First-principles data

Task: estimate the DFT-PBE result for Be3ZnO3Se (Pm) (+1.5% uniaxial strain along [100]).
Answer: strain-induced change in total energy 1.087 meV/atom and uniaxial normal stress (compression negative) 2.445 GPa

Task: estimate the DFT-PBE result for TiZrO₄ (I-4m2) (biaxial ε_∥ = +2%, (001) plane).
Answer: strain-induced change in total energy 7.746 meV/atom and mean in-plane stress (negative in compression) 4.899 GPa

Q: What does PET-OMat-S (machine-learned potential) give for WZ AlAs (strained +1.5% in shear between [0001] and [11-20])?
A: The strain-induced change in total energy is 0.566 meV/atom and the σ_shear is 0.519 GPa.

Q: What does DFT-PBEsol give for GaInSb₂ (P3m1) (-4.5% axial strain along [0001] at fixed cross-section)?
A: The strain-induced change in total energy is 20.63 meV/atom and the uniaxial normal stress (compression negative) is -4.735 GPa.

Q: What does GFN1-xTB (tight binding) give for NiCoSi₄ (P4/mmm) ([100] axis strained uniaxially by -0.75%)?
A: The strain-induced change in total energy is 0.337 meV/atom and the uniaxial normal stress (compression negative) is -0.804 GPa.

Q: What does PBE+D3(BJ) give for Sn₄GeS₅Se₅ (P3m1) ((0001)-plane biaxial strain: -4.5%, cell clamped out of plane)?
A: The strain-induced change in total energy is 50.35 meV/atom and the mean in-plane stress (negative in compression) is -8.301 GPa.

Q: What does DFT-PBE give for Ti₂SnBa₃O₉ (P4/mmm) (biaxial ε_∥ = -0.5%, (100) plane)?
A: The strain-induced change in total energy is 0.643 meV/atom and the mean in-plane stress (negative in compression) is -1.535 GPa.

Q: What does SevenNet-0 (machine-learned potential) give for Pt3PdSi4 (Pm) (+1.2% biaxial strain in the (100) plane)?
A: The strain-induced change in total energy is 2.258 meV/atom and the mean in-plane stress (negative in compression) is 1.964 GPa.

Task: estimate the SevenNet-l3i5 (machine-learned potential) result for CoAg (P3m1) (-1% biaxial strain in the (0001) plane).
Answer: strain-induced change in total energy 2.472 meV/atom and mean in-plane stress (negative in compression) -2.817 GPa

Q: What does DFT (LDA) give for CsCl-type CsBr (Pm-3m) (+2.4% biaxial strain in the (110) plane, other dimensions held)?
A: The strain-induced change in total energy is 6.212 meV/atom and the mean in-plane stress (negative in compression) is 1.065 GPa.

Q: What does MACE-MPA-0 (machine-learned potential) give for K3Sb2Cl9 (P321) (-1.5% biaxial strain in the (0001) plane)?
A: The strain-induced change in total energy is 0.768 meV/atom and the mean in-plane stress (negative in compression) is -0.244 GPa.

Q: What does PET-OMat-S (machine-learned potential) give for Ge₃Si (P-4m2) (+1.5% axial strain along [100] at fixed cross-section)?
A: The strain-induced change in total energy is 2.048 meV/atom and the uniaxial normal stress (compression negative) is 1.893 GPa.

Task: estimate the SevenNet-l3i5 (machine-learned potential) result for Ge₁₃Si (R3m) ((10-10)-plane biaxial strain: +3%, cell clamped out of plane).
Answer: strain-induced change in total energy 17.36 meV/atom and mean in-plane stress (negative in compression) 3.653 GPa

Task: estimate the EAM (force field) result for Al₂Cu₃Ni₂ (R3m) (biaxial ε_∥ = -3%, (0001) plane) (remark: doubtful: it relaxed to a cell whose proportions differ from the given one's by over 8%).
Answer: strain-induced change in total energy 11.98 meV/atom and mean in-plane stress (negative in compression) -5.486 GPa

Q: What does DFT-PBEsol give for ilmenite-type MgSiO₃ (biaxial ε_∥ = +3%, (0001) plane)?
A: The strain-induced change in total energy is 25.11 meV/atom and the mean in-plane stress (negative in compression) is 14.93 GPa.

Task: estimate the PBE+D3(BJ) result for ZrHfCl₈ (P2) (biaxial ε_∥ = -1%, (100) plane).
Answer: strain-induced change in total energy 0.878 meV/atom and mean in-plane stress (negative in compression) -0.238 GPa